We ran PET-MAD-S 1.6 (machine-learned potential) on a (001)-oriented surface of InP (P42/mnm) (slab thickness = 18.7 Å) and found that its E_surf is 0.7 J/m². Experiment gives InP (F-43m) a surface energy of 0.86 J/m² ((110) face, fracture surface energy).